Crystal; Symmetry; Case; Theory; Remark; Result
HfTiS₄; No. 31; -; PBEsol+DMFT; -; "largest lasting moment of a d shell in the paramagnet 0.023 μB; largest instantaneous moment of a d shell 1.461 μB"
V2IrC; R3m; +1% uniaxial strain along [11-20]; PBEsol; -; "density of states within about 0.2 eV of the Fermi level 0.586 states/eV per atom; mean Fermi velocity 3.054 10⁵ m/s; energy relative to the unstrained cell 1.489 meV/atom; uniaxial stress, positive in tension 4.054 GPa"
BaSrCa₂Zn₂Te₆; No. 38; -; PBEsol; -; formation energy -1.2 eV per atom
V₃Mo₅; No. 123; -; HSE06; -; volume 14 Å³ per atom
Pb₂Zn₂Se₃Te; No. 5; -; vdW-DF; -; calculated band gap 1.3 eV
Mg₂Nb₂O₇; No. 12; -; PBEsol; -; static dielectric constant 19
AgCuIn; No. 107; under biaxial strain of -3% in the (100) plane; HSE06; -; volume 17 Å³ per atom
Mg₂Cd₂S₃Te; No. 65; -; r2SCAN; -; "density of states within about 0.2 eV of the Fermi level 0.062 states/eV per atom; shear modulus (Hill average) 37.93 GPa; Young's modulus (Hill average) 96.71 GPa; Poisson's ratio (Hill average) 0.275; longitudinal speed of sound in a polycrystal 5.016 km/s; transverse speed of sound in a polycrystal 2.795 km/s"
Ta6CN2; P-31m; -; HISS+SOC; -; volume 13 Å³ per atom
BaAuSn₂Ge; No. 107; -; HISS; -; calculated band gap 0.0 eV
CaLuS₂; No. 194; -; r2SCAN; -; volume 21 Å³ per atom
LaCuAl6; P4/mmm; -; r2SCAN-L; -; formation energy -0.3 eV per atom
TiCu2Al2; I4/mmm; -; r2SCAN; -; magnetic moment 0.2 μB per atom
AgIn₂AsS₂; No. 119; -; PBEsol; -; formation energy -0.3 eV per atom
ScSbO₄; No. 65; under biaxial strain of -2% in the (010) plane; r2SCAN0; -; calculated smallest direct gap 4.995 eV
In2GaAuO6; P-1; -; HSE06; -; bulk modulus 176 GPa
AlGe; No. 36; -; r2SCAN; -; "density of states within about 0.2 eV of the Fermi level 0.146 states/eV per atom; Drude plasma energy (mean over directions) 5.398 eV; resistivity times mean free path, ρλ (mean over directions) 25.31 10⁻¹⁶ Ω m²; mean Fermi velocity 10.97 10⁵ m/s"
TiPtCu4; F-43m; -; HSE06; -; "density of states within about 0.2 eV of the Fermi level 0.246 states/eV per atom; shear modulus (Hill average) 58.86 GPa; Young's modulus (Hill average) 158.6 GPa; elastic constant C11 268.0 GPa; elastic constant C12 125.0 GPa; elastic constant C44 51.68 GPa"
Ca₂ScO₃; No. 71; -; PBEsol; -; formation energy -3.0 eV per atom
orthorhombic CsPbBr₃; No. 62; -; HISS; -; calculated band gap 4.0 eV
NiLi; No. 221; -; SevenNet-0 (machine-learned potential); without LO-TO splitting; highest zone-center phonon 450 cm⁻¹
MgZrTeO₆; No. 149; +3% biaxial strain parallel to (112̄0), zero out-of-plane strain; HSE06; -; "calculated smallest direct gap 4.252 eV; energy relative to the unstrained cell 14.93 meV/atom; mean in-plane stress, positive in tension 5.508 GPa"
Y2AuIn; P4/mmm; -; PBEsol; -; "density of states within about 0.2 eV of the Fermi level 0.615 states/eV per atom; shear modulus (Hill average) 32.77 GPa; Young's modulus (Hill average) 86.03 GPa; elastic constant C11 109.3 GPa; elastic constant C12 54.55 GPa; elastic constant C13 64.15 GPa"
BaCaS₂; No. 194; -; AM05; -; "mean electronic relative permittivity 5.088; long-wavelength refractive index (mean over directions) 2.256; birefringence (extraordinary less ordinary index) 0.098"
Ca2NiPdIn4; Amm2; -; MACE-MPA-0 (machine-learned potential); without LO-TO splitting; highest zone-center phonon 165 cm⁻¹
NaH₂N; No. 113; under biaxial strain of -1.5% in the (001) plane; HSE06+D3; doubtful: two programs disagree under rVV10; lattice constant c 4.191 Å
MgPb₃Sn₂Se₆; No. 156; [112̄0]–[11̄00] shear strain: +1.8%; PBEsol; -; lowest optical phonon at the zone centre (negative if imaginary) 29.80 cm⁻¹
RbLiTe; No. 129; -; HSE06; -; calculated band gap 3.1 eV
TaMoSi2; Pmm2; -; MS1; -; "density of states within about 0.2 eV of the Fermi level 0.544 states/eV per atom; mean Fermi velocity 4.951 10⁵ m/s"
Au₄Se₄Br₃F; No. 1; -; HLE16; -; hole mass (harmonic mean over directions) 2.295 m_e
Pt₃TeS₅; No. 8; +3% strain applied along the [010] axis; rVV10; -; "density of states within about 0.2 eV of the Fermi level 0.153 states/eV per atom; energy relative to the unstrained cell 7.351 meV/atom; uniaxial stress, positive in tension 3.846 GPa"
Sc₅AlSb₆; No. 146; -; PBEsol; -; density of states within about 0.4 eV of the Fermi level 0.314 states/eV per atom